Simulation summary

Crystal  Symmetry  Theory  Cell volume per atom [Å3/atom]
KNa2Au3P2  R-3m  SCAN  22.8
Ta3Cr2  I4/mmm  HSE06 hybrid DFT  15.3
LaAuZnAs2  P3m1  SCAN+rVV10  22.1
CoGe2  Pnnm  DFT (PBEsol)  14.7